First-principles data

Within TASK, oxygen vacancy (V_O) close to the interface between amorphous SiO₂ and amorphous InGaZnO₄ (model 2) (1.2 Å into the amorphous InGaZnO4 from interface 1) (remark: one site in one model; shallow levels aren't counted; the defect moves or rebonds away from this site; a nearby site is lower; a lower structure may be missing) is found to have a stable charge state q at EF = EV (amorphous InGaZnO₄) of 2 e and a stable defect charge for the Fermi level at the bottom of the conduction band of amorphous InGaZnO₄ of 0.00 e.
Within TASK, V_O + H near the interface of a-Al₂O₃ on a-InGaZnO₄ (0.7 Å into the amorphous InGaZnO4 from interface 2) (remark: one site in one model; shallow levels aren't counted; the passivant doesn't stay bonded at the defect) is found to have a stable charge state q at EF = EV (amorphous InGaZnO₄) of 3 e and a stable defect charge for the Fermi level at the bottom of the conduction band of amorphous InGaZnO₄ of 1 e.